DFT (r2SCAN) gives a (111)-oriented surface of Y6Al2C (space group Fm-3m, #225) (11.1 Å thick film) a density of electronic states g(E) within roughly 0.2 eV on either side of the Fermi level of 0.610 states/eV per atom.

mBEEF predicts that DyAgPb (space group P63mc, #186) has a magnetization M of 1.59 Bohr magnetons per atom.

r²SCAN+SOC gives a (10-10)-oriented surface of PtAg5 (space group P-62m, #189) (4.3 Å thick film) a density of electronic states g(E) within roughly 0.2 eV on either side of the Fermi level of 0.331 states/eV per atom.

DFT (r2SCAN) gives a Cd atom occupying a Ca lattice site (Cd_Ca) in CaScS2 (space group R-3m, #166) (1 in every 7 substituted) an energy of substitution of 3.72 eV.

r²SCAN+rVV10 gives Cr substituting for Ti in beta-Ti3Au (space group Pm-3n) (1 in 24) (remark: doubtful: the cells may be in different spin or electronic states, so their differences needn't come from the stated change) a density of electronic states g(E) within roughly 0.4 eV on either side of the Fermi level of 0.838 states/eV per atom and a net μ_spin per cell of 0.622 Bohr magnetons.

mBEEF predicts that a (110)-oriented surface of HfTiMoNi (space group F-43m, #216) (4.4 Å thick film) (remark: doubtful: it includes the strain energy of another functional's geometry) has a surface energy of 2.02 J/m2.

hybrid DFT (HSE06) gives neutral interstitial H (H_i) in Hf2ZrInC (space group P4/mmm, #123) (relative to the pure elements, supercell of 30 atoms) (remark: doubtful: it includes the strain energy of another functional's geometry) an E_f of -0.18 eV.

rVV10 predicts that an Ir atom occupying a Pb lattice site (Ir_Pb) in beta-PbO (space group Pbcm, #57) (1 in every 16 substituted) has a net μ_spin per cell of 1 Bohr magnetons and a maximum local spin moment of 0.509 Bohr magnetons.

BEEF-vdW gives Ga substituting for Au in Sr2CoAuN (space group P4/mmm) (1 in 6) (remark: doubtful: it includes the strain energy of another functional's geometry) an energy of substitution of 1.11 eV.

DFT (PBEsol) predicts that Ti substituting for Zr (site 1 of 2) in HfZr4N5 (space group I4/mmm) (25% Ti) has a density of electronic states g(E) within roughly 0.4 eV on either side of the Fermi level of 0.358 states/eV per atom.

hybrid DFT (HSE06) predicts that a Fe atom occupying a Mo lattice site (Fe_Mo) (15-fold site) in Mo4Ni3 (space group Cmmm, #65) (1 in every 16 substituted) (remark: doubtful) has an energy of substitution of -1.97 eV.

DFT (r2SCAN) gives a Mg atom occupying a Zn lattice site (Mg_Zn) in Zr2CoZn (space group P4/mmm, #123) (1 in every 8 substituted) a density of electronic states g(E) within roughly 0.4 eV on either side of the Fermi level of 0.638 states/eV per atom, a net μ_spin per cell of 0.001 Bohr magnetons and a maximum local spin moment of 1.592 Bohr magnetons.

r²SCAN+SOC predicts that a (110)-oriented surface of VCrFeSi (space group F-43m, #216) (4.0 Å thick film) (remark: doubtful) has a work function φ of 4.48 eV.

TASK predicts that AlTiTaO6 (space group P42nm, #102) has a calculated minimum vertical band gap of 3.073 eV.

DFT (r2SCAN) gives a Co atom occupying a Ru lattice site (Co_Ru) (site 1 of 2) in 9R-BaRuO3 (space group R-3m, #166) (16.7% Co-doped) (remark: doubtful) a density of electronic states g(E) within roughly 0.4 eV on either side of the Fermi level of 0.323 states/eV per atom, a spin polarization P close to the Fermi level of 26.43 %, a net μ_spin per cell of 2.927 Bohr magnetons and a maximum local spin moment of 1.430 Bohr magnetons.

PET-MAD-S 1.6+D3(BJ) (machine-learned potential) gives Br2ICl (space group C2/m, #12) a G_VRH of 5.49 GPa, an E_Hill of 14.11 GPa, a largest normal-mode wavenumber at the simulation cell's Brillouin-zone center of 269.2 cm-1, an enthalpy of mixing ΔH_mix from the Cmcm end members BrCl and BrI of -27.98 meV per atom and a Poisson's ratio νH in the Hill approximation of 0.285.

r²SCAN+SOC predicts that La2AgGa2 (space group C2/m, #12) has a density of electronic states g(E) within roughly 0.4 eV on either side of the Fermi level of 0.735 states/eV per atom.

r²SCAN+D3(BJ) gives a (10-10)-oriented surface of In3Se (space group R-3m, #166) (3.4 Å thick film) (remark: doubtful: it includes the strain energy of another functional's geometry) a surface energy of 0.45 J/m2.

MACE-MPA-0 (machine-learned potential) gives alpha-Y2NCl3 a ΔEf of -2.21 eV atom⁻¹.

hybrid DFT (HSE06) gives a (110)-oriented surface of MnBiO4 (space group I41/amd, #141) (10.2 Å thick film) a calculated energy gap of 0.00 eV.

DFT (r2SCAN) gives a Fe atom occupying a Li lattice site (Fe_Li) in ferroelectric LiTaO3 (space group R3c, #161) (1 in every 8 substituted) a unit-cell parameter a of 5.148 Å, a c of 13.83 Å and a ΔV_atom/V_atom of 0.674 %.

rMS-RPBEl gives a neutral Ga antisite on the Al site (Ga_Al) (4-fold site) in Sr2Au4GaAl3 (space group P-4m2, #115) (cell size N_atoms = 30) a density of electronic states g(E) within roughly 0.4 eV on either side of the Fermi level of 0.437 states/eV per atom.

DFT (r2SCAN) predicts that a Pb atom occupying an As lattice site (Pb_As) in Pt5NiAs (space group Pmmm, #47) (1 in every 4 substituted) (remark: doubtful: it includes the strain energy of another functional's geometry) has an energy of substitution of 1.38 eV.

DFT (r2SCAN) predicts that CsRbAg2S6 (space group C2, #5) has an effective mass of electrons of 0.51 m₀.

hybrid DFT (HSE06) predicts that Ga2Al2PAs3 (space group Cm, #8) has a calculated largest eigenvalue gap in the neighborhood of the Fermi level of 1.988 eV and a calculated energy separation between the highest filled and lowest empty states of 1.988 eV.

hybrid DFT (HSE06) gives a W atom occupying a Mo lattice site (W_Mo) in Nb3MoRu (space group C2/c, #15) (1 in every 6 substituted) a density of electronic states g(E) within roughly 0.4 eV on either side of the Fermi level of 0.336 states/eV per atom.

r²SCAN+SOC predicts that a (0001)-oriented surface of ScPt2Zn2Ga2 (space group R-3m, #166) (6.9 Å thick film) has a calculated energy gap of 0.00 eV.

hybrid DFT (HSE06) gives Te substituting for Ta in double perovskite Sr2AlTaO6 (space group Fm-3m) (1 in 4) (remark: doubtful: it includes the strain energy of another functional's geometry) an energy of substitution of 8.86 eV.

PET-OMat-S (machine-learned potential) predicts that a (10-10)-oriented surface of Ti3Ni3Ge2Si (space group P-62m, #189) (5.3 Å thick film) has a surface energy of 2.07 J/m2.

DFT (r2SCAN) gives a (101)-oriented surface of SrRh2Sn2 (space group I4/mmm, #139) (12.3 Å thick film) a density of electronic states g(E) within roughly 0.2 eV on either side of the Fermi level of 0.618 states/eV per atom.

hybrid DFT (HSE06) gives Cd substituting for Cu in CaCuO2 (space group P4/mmm) (1 in 8) a density of electronic states g(E) within roughly 0.4 eV on either side of the Fermi level of 0.120 states/eV per atom.

DFT (r2SCAN) gives the (100) surface of W2NiP3 (space group C2/m) (18.2 Å film) a surface energy of 1.98 J/m2.